{"formula": "hexagonal GaN", "sg": "P63mc, no. 186", "case": "beryllium interstitial at a perfect basal screw dislocation with b = 1/3⟨11-20⟩, Burgers vector 1/3⟨11-20⟩, line along ⟨11-20⟩, core structure: shuffle set, in the middle of a six-membered ring, one defect per 12.7 Å of line", "xc": "dielectric-dependent r2SCAN hybrid on r2SCAN geometries", "remark": "the same calculation in r2SCAN missed its lab check in Si; the core shifts or is rebuilt, so it depends on the defects' spacing", "binding energy to the dislocation (positive if they attract, charge +2) [eV]": 2.62}
{"formula": "cubic GaP", "sg": "F-43m, no. 216", "case": "Ni_i at the 30° Ga-core Shockley partial, Burgers vector 1/6⟨112⟩, line along ⟨110⟩, glide plane (111), core structure: glide set, with its core atoms paired along the line, one defect per 15.4 Å of line", "xc": "dielectric-dependent r2SCAN hybrid on r2SCAN geometries", "remark": "the same calculation in r2SCAN missed its lab check in Si", "binding energy to the dislocation (positive if they attract, charge 0) [eV]": 0.61}
{"formula": "cubic AlAs", "sg": "F-43m, no. 216", "case": "Al-site Fe in the core of the 90° Al-core Shockley partial, Burgers vector 1/6⟨112⟩, line along ⟨110⟩, glide plane (111), core structure: glide set, with the double-period reconstruction, one defect per 16.1 Å of line", "xc": "dielectric-dependent r2SCAN hybrid on r2SCAN geometries", "remark": "the same calculation in r2SCAN missed its lab check in Si; includes the potential of a charged line, which depends on the cell", "binding energy to the dislocation (positive if they attract, Fermi level at mid-gap, charge +1 at the core and -1 in the bulk) [eV]": 0.82}
{"formula": "cubic InP", "sg": "F-43m, no. 216", "case": "In-site Sn in the core of the 30° In-core Shockley partial, Burgers vector 1/6⟨112⟩, line along ⟨110⟩, glide plane (111), core structure: glide set, with its core atoms paired along the line, one defect per 16.7 Å of line", "xc": "r²SCAN", "remark": "this method missed its lab check in Si; includes the potential of a charged line, which depends on the cell", "binding energy to the dislocation (positive if they attract, charge +1) [eV]": 0.74}
{"formula": "cubic Ta", "sg": "Im-3m, no. 229", "case": "tantalum interstitial at an edge dislocation with Burgers vector b = 1/2⟨111⟩, dislocation with b = 1/2⟨111⟩ lying along ⟨112⟩ in the (110) slip plane, defect–image distance 8.0 Å along the line", "xc": "GGA-PBEsol", "remark": "the same calculation in r2SCAN missed its lab check; may not be converged with the cell's size", "binding energy to the dislocation (positive if they attract) [eV]": 4.15}
{"formula": "cubic Si", "sg": "Fd-3m, no. 227", "case": "Ag_Si at a Lomer edge dislocation, Burgers vector 1/2⟨110⟩, line along ⟨110⟩, glide plane (001), core structure: 5/7 ring, one defect per 15.4 Å of line", "xc": "HSE06 on r2SCAN geometries", "remark": "the same calculation in r2SCAN missed its lab check; may be much too strong, as the cell's other dislocations add to the shear; the crystal between the cell's cores is strongly sheared", "binding energy to the dislocation (positive if they attract, Fermi level at mid-gap, charge -1 at the core and 0 in the bulk) [eV]": 1.40, "binding energy to the dislocation (positive if they attract, charge 0) [eV]": 1.20, "binding energy to the dislocation (positive if they attract, charge -1) [eV]": 1.61}
{"formula": "cubic Nb", "sg": "Im-3m, no. 229", "case": "iron replacing niobium at the pure edge (1/2)⟨111⟩ dislocation, dislocation with b = 1/2⟨111⟩ lying along ⟨112⟩ in the (110) slip plane, defect–image distance 8.0 Å along the line", "xc": "RPBE on PBEsol geometries", "remark": "the same calculation in r2SCAN missed its lab check in other metals", "binding energy to the dislocation (positive if they attract) [eV]": 0.62}
{"formula": "C", "sg": "Fd-3m", "case": "Al on C's site at the 30° Shockley partial, Burgers vector 1/6⟨112⟩, line along ⟨110⟩, glide plane (111), core structure: glide set, with its core atoms paired along the line, one defect per 10.1 Å of line", "xc": "r²SCAN", "remark": "this method missed its lab check in Si", "binding energy to the dislocation (positive if they attract, Fermi level 0.07 eV above the valence band) [eV]": 2.75, "binding energy to the dislocation (positive if they attract, Fermi level 4.16 eV above the valence band) [eV]": 2.35}
{"formula": "cubic ZnSe", "sg": "F-43m, no. 216", "case": "substitutional Fe on the Zn site at a perfect screw dislocation, 1/2⟨110⟩ Burgers vector, ⟨110⟩ line direction, most stable core configuration found, defect spacing 16.0 Å along the line", "xc": "r²SCAN", "remark": "this method missed its lab check in Si", "binding energy to the dislocation (positive if they attract, Fermi level 0.12 eV above the valence band) [eV]": 0.30, "binding energy to the dislocation (positive if they attract, Fermi level 1.77 eV above the valence band) [eV]": 0.18}
{"formula": "cubic GaAs", "sg": "F-43m, no. 216", "case": "Ga-site Zn at the Ga core of the 90° Lomer dislocation, Burgers vector 1/2⟨110⟩, line along ⟨110⟩, glide plane (001), core structure: 5/7 ring, one defect per 16.0 Å of line", "xc": "HSE06 on r2SCAN geometries", "remark": "the same calculation in r2SCAN missed its lab check in Si; may be much too strong, as the cell's other dislocations add to the shear; includes the potential of a charged line, which depends on the cell; the crystal between the cell's cores is strongly sheared", "binding energy to the dislocation (positive if they attract, Fermi level 0.28 eV above the valence band) [eV]": 0.38, "binding energy to the dislocation (positive if they attract, Fermi level 0.69 eV above the valence band) [eV]": 0.08}
{"formula": "cubic GaSb", "sg": "F-43m, no. 216", "case": "Be_i at the 90° Sb-core Shockley partial, Burgers vector 1/6⟨112⟩, line along ⟨110⟩, glide plane (111), core structure: glide set, with the double-period reconstruction, one defect per 17.3 Å of line", "xc": "dielectric-dependent r2SCAN hybrid on r2SCAN geometries", "remark": "the same calculation in r2SCAN missed its lab check in Si; the core shifts or is rebuilt, so it depends on the defects' spacing; includes the potential of a charged line, which depends on the cell; an electronic state is unsure", "binding energy to the dislocation (positive if they attract, Fermi level at mid-gap, charge -2 at the core and 0 in the bulk) [eV]": 1.41}
{"formula": "hexagonal SiC", "sg": "P63mc, no. 186", "case": "substitutional C on the Si site at the Si-core 90° Shockley partial in the basal plane, 4H polytype, Burgers vector 1/3⟨1-100⟩, line along ⟨11-20⟩, glide plane (0001), core structure: glide set, with the single-period reconstruction, one defect per 12.3 Å of line", "xc": "HSE06 on r2SCAN geometries", "remark": "the same calculation in r2SCAN missed its lab check in Si", "binding energy to the dislocation (positive if they attract, charge 0) [eV]": 1.13}
{"formula": "hexagonal AlN", "sg": "P63mc, no. 186", "case": "Be interstitial at the c-screw threading dislocation, b = [0001], u = [0001], lowest-energy core of those found, linear defect density 1/(10.0 Å)", "xc": "r²SCAN", "remark": "this method missed its lab check in Si; the core shifts or is rebuilt, so it depends on the defects' spacing", "binding energy to the dislocation (positive if they attract, Fermi level at mid-gap, charge 0 at the core and +2 in the bulk) [eV]": 5.45, "binding energy to the dislocation (positive if they attract, charge +2) [eV]": 3.96, "binding energy to the dislocation (positive if they attract, charge +1) [eV]": 5.32, "binding energy to the dislocation (positive if they attract, charge 0) [eV]": 7.43}
{"formula": "Pt", "sg": "Fm-3m", "case": "Al on Pt's site at the 1/2⟨110⟩ 60° dislocation, Burgers vector 1/2⟨110⟩, line along ⟨110⟩, glide plane (111), one defect per 8.3 Å of line", "xc": "RPBE on PBEsol geometries", "remark": "the same calculation in r2SCAN missed its lab check in other metals; only the best place tried, as it's hardly bound or is repelled", "binding energy to the dislocation (positive if they attract) [eV]": 0.02}
{"formula": "cubic BP", "sg": "F-43m, no. 216", "case": "P-site N at the 30° B-core Shockley partial, Burgers vector 1/6⟨112⟩, line along ⟨110⟩, glide plane (111), core structure: glide set, with its core atoms paired along the line, one defect per 12.8 Å of line", "xc": "r²SCAN", "remark": "this method missed its lab check in Si", "binding energy to the dislocation (positive if they attract, Fermi level 0.15 eV above the valence band) [eV]": 0.62, "binding energy to the dislocation (positive if they attract, Fermi level 1.15 eV above the valence band) [eV]": 0.62}
{"formula": "W", "sg": "Im-3m", "case": "interstitial He at the ⟨100⟩ edge dislocation, Burgers vector ⟨100⟩, line along ⟨011⟩, glide plane (011), one defect per 8.9 Å of line", "xc": "r2SCAN on PBEsol geometries", "remark": "this method missed its lab check", "binding energy to the dislocation (positive if they attract) [eV]": 3.99}
{"formula": "cubic Ge", "sg": "Fd-3m, no. 227", "case": "substitutional Se on the Ge site at a perfect screw dislocation, Burgers vector 1/2⟨110⟩, line along ⟨110⟩, core structure: glide set, reconstructed with a double period, one defect per 16.1 Å of line", "xc": "r²SCAN", "remark": "this method missed its lab check in Si; the clean core has a lower form, which was corrected for", "binding energy to the dislocation (positive if they attract, Fermi level 0.05 eV above the valence band) [eV]": 1.16, "binding energy to the dislocation (positive if they attract, Fermi level 0.15 eV above the valence band) [eV]": 1.31}
{"formula": "cubic BAs", "sg": "F-43m, no. 216", "case": "B-site P at the 30° As-core Shockley partial, Burgers vector 1/6⟨112⟩, line along ⟨110⟩, glide plane (111), core structure: glide set, with its core atoms paired along the line, one defect per 13.5 Å of line", "xc": "r²SCAN", "remark": "this method missed its lab check in Si; the clean dislocation would itself be charged", "binding energy to the dislocation (positive if they attract, Fermi level at mid-gap, charge 0 at the core and +2 in the bulk) [eV]": 1.54}
{"formula": "CdTe", "sg": "F-43m", "case": "interstitial H at the Cd core of the 30° Shockley partial, Burgers vector 1/6⟨112⟩, line along ⟨110⟩, glide plane (111), core structure: glide set, unreconstructed, one defect per 18.5 Å of line", "xc": "r²SCAN", "remark": "this method missed its lab check in Si; includes the potential of a charged line, which depends on the cell", "binding energy to the dislocation (positive if they attract, Fermi level at mid-gap, charge -1 at the core and +1 in the bulk) [eV]": 0.82, "binding energy to the dislocation (positive if they attract, charge +1) [eV]": -0.06, "binding energy to the dislocation (positive if they attract, charge -1) [eV]": 1.68}
{"formula": "Ni", "sg": "Fm-3m", "case": "interstitial He at the 1/2⟨110⟩ edge dislocation, Burgers vector 1/2⟨110⟩, line along ⟨112⟩, glide plane (111), one defect per 8.7 Å of line", "xc": "r2SCAN on RPBE geometries", "remark": "this method missed its lab check", "binding energy to the dislocation (positive if they attract) [eV]": 1.24}